Compound  System  Functional  Remark  C_Q(⁷¹Ga) [MHz]
low-density non-crystalline InGaZnO4 (mass density 4.75 g/cm³)  Ga atom (bonded to 4 O; 3.50 Å from the defect) at interstitial H (charge -1; as H on metal; nearest metals Zn at 1.7 Å, In at 2.1 Å, Zn at 2.9 Å, In at 2.9 Å and Ga at 3.3 Å)  LAK on r2SCAN geometries  such values missed their lab check; a learned potential made the glass; usually not the lowest form at this charge  7.9